| Formula | Space group | Case | Theory | Remark | Defect formation energy [eV] |
|---|---|---|---|---|---|
| monoclinic Ge<sub>2</sub>Ir | C2/m | neutral V<sub>Ge</sub> (4-fold site), 36-atom cell, Ge-rich | r²SCAN | doubtful | 1.79 |
| monoclinic CGe<sub>4</sub>Si<sub>11</sub> | Cm | neutral V<sub>Ge</sub> (site 2 of 4), 32-atom cell, from the pure elements | DFT-LDA | doubtful: it includes the strain energy of another functional's geometry | 2.76 |
| trigonal Hf<sub>4</sub>S<sub>6</sub>Se<sub>4</sub>Zr | P3m1 | neutral Zr<sub>Hf</sub> (site 2 of 4), 45-atom cell, from the pure elements | HSE06+D3(BJ) | doubtful: it includes the strain energy of another functional's geometry | 0.04 |
| Cd5ZnS2Te4 | P3m1 | neutral Te vacancy (site 3 of 4), 48-atom cell, from the pure elements | HSE | doubtful: it includes the strain energy of another functional's geometry | 2.73 |
| hexagonal AlGaInN<sub>3</sub> | P6<sub>3</sub>mc | neutral In<sub>Al</sub>, 48-atom cell, from the pure elements | HSE | doubtful: it includes the strain energy of another functional's geometry | 3.05 |
| tetragonal Ba<sub>2</sub>Pd<sub>4</sub>Sn<sub>3</sub>Sr | P-4m2 | neutral V<sub>Sn</sub> (5-fold site), 30-atom cell, from the pure elements | r²SCAN | - | 2.40 |
| monoclinic CdNa<sub>2</sub>O<sub>4</sub>Pb | P2/m | neutral V<sub>Na</sub> (site 2 of 2), 32-atom cell, from the pure elements | HSE | doubtful: it includes the strain energy of another functional's geometry | 4.35 |
| tetragonal PtTa<sub>8</sub> | I4/mmm | neutral V<sub>Ta</sub> (14-fold site), 27-atom cell, Ta-rich | r²SCAN+SOC | doubtful: it includes the strain energy of another functional's geometry | 3.17 |
| tetragonal Cu<sub>4</sub>Ni<sub>3</sub> | I4/mmm | neutral V<sub>Cu</sub> (site 2 of 2), 35-atom cell, Ni-rich | r²SCAN+rVV10 | doubtful: it includes the strain energy of another functional's geometry | 1.61 |
| tetragonal As<sub>3</sub>BGa<sub>2</sub> | I-4m2 | neutral Ga<sub>As</sub> (next to 4 Ga), 54-atom cell, from the pure elements | GGA-PBEsol | doubtful | 1.49 |
| rhombohedral BNbSe | R-3m | neutral V<sub>Se</sub>, 24-atom cell, from the pure elements | rev-vdW-DF2 | - | 2.44 |
| triclinic Mo<sub>3</sub>Se<sub>3</sub>Te<sub>5</sub>Ti | P1 | neutral V<sub>Te</sub> (site 1 of 5), 24-atom cell, from the pure elements | DFT-LDA | doubtful: it includes the strain energy of another functional's geometry | 3.12 |
| monoclinic Ge<sub>6</sub>S<sub>3</sub>SeTe<sub>2</sub> | Pm | neutral Te<sub>Se</sub>, 48-atom cell, from the pure elements | r²SCAN | doubtful: it includes the strain energy of another functional's geometry | 0.56 |
| Pb4S2SeTe | Pm | neutral Pb vacancy (next to 1 S, 4 Se and 1 Te), 32-atom cell, from the pure elements | SevenNet-0 (machine-learned potential) | doubtful: it includes the strain energy of another functional's geometry | 1.20 |
| cubic double perovskite Ba₂UZnO₆ | - | Va(O)⁰, 40-atom host supercell, chemical potentials taken from the elemental phases | GGA-PBEsol | - | 4.79 |
| hexagonal N<sub>2</sub>SSbTi<sub>4</sub> | P-6m2 | neutral V<sub>Sb</sub>, 32-atom cell, from the pure elements | PET-OMat-S (machine-learned potential) | - | 0.99 |
| hexagonal Br<sub>3</sub>La | P6<sub>3</sub>/m | neutral V<sub>Br</sub>, 24-atom cell, Br-rich | r²SCAN | - | 3.70 |
| Ba3Sr3Ca8 | P-1 | neutral Ba-on-Ca antisite (next to 4 Ba, 6 Ca and 2 Sr), 28-atom cell, from the pure elements | DFT-LDA | doubtful: it includes the strain energy of another functional's geometry | -0.17 |
| monoclinic Cd<sub>4</sub>Hg<sub>3</sub>Se<sub>3</sub>Te<sub>4</sub> | Cm | neutral V<sub>Te</sub> (site 3 of 4), 42-atom cell, from the pure elements | r²SCAN+SOC | doubtful: it includes the strain energy of another functional's geometry | 1.54 |
| La2Rh3Ge | R-3m | neutral La-on-Rh antisite, 24-atom cell, from the pure elements | PET-OMat-S (machine-learned potential) | - | 3.04 |
| tetragonal N<sub>8</sub>TiZr<sub>7</sub> | P4/mmm | neutral V<sub>Zr</sub> (site 2 of 3), 32-atom cell, from the pure elements | r²SCAN | doubtful | 3.14 |
| tetragonal La<sub>2</sub>Ni<sub>3</sub>RhSi<sub>4</sub> | P-4m2 | neutral La<sub>i</sub>, 30-atom cell, from the pure elements | HSE | doubtful: it includes the strain energy of another functional's geometry | 4.63 |
| trigonal Ga<sub>5</sub>In<sub>3</sub>Sb<sub>8</sub> | P3m1 | neutral V<sub>In</sub> (site 3 of 3), 48-atom cell, from the pure elements | r²SCAN+D4 | - | 2.04 |
| CaCo4P2 | P42/mnm | neutral P vacancy, 28-atom cell, from the pure elements | SOGGA | doubtful: it includes the strain energy of another functional's geometry | 4.84 |